DFT results

low-cristobalite SiO2(101) carrying 4.9 single (Q³) SiOH groups per 100 Å², reaction B-O-H* + Ti(OMe)4 → B-O-Ti(OMe)3* + MeOH (next cycle's ligand exchange; following O-H* + BCl3 → O-BCl2* + HCl and then O-BCl2* + H2O → O-BCl(OH)* + HCl and then O-BCl(OH)* + H2O → O-B(OH)2* + HCl; the grafted B is bonded to one O of the surface), simulation box cross-sectional area: 1.63 nm2 / r2SCAN+rVV10 (remark: this method missed its lab check on barriers) / forward barrier from the adsorbed state 0.42 eV / barrier height measured from the separated reactants -0.80 eV / Ea,rev (from adsorbed products) 0.42 eV / overall ΔE‡ including the desorption step (greatest rise from any state to any that follows it) 0.77 eV